Compound & System & Functional & Remark & Maximum pinhole diameter after loss of the most weakly bound molecule [angstrom] & Fractional coverage based on van der Waals radii & Diameter of the widest gap between adsorbed molecules [angstrom] & Average height of each molecule's highest atom above the surface [angstrom] \\
\hline
clean (100)-oriented TiN surface & full inhibitor layer of hexafluoroacetylacetone (enol) (bound by Hhfac → C5HO2F6* + ½ H2), in-plane cell area 1.78 nm², areal density of 2.8 molecules/nm² & r²SCAN+rVV10 & the full layer is bonded otherwise than a lone molecule & 2.9 & 0.97 & 1.1 & 5.3 \\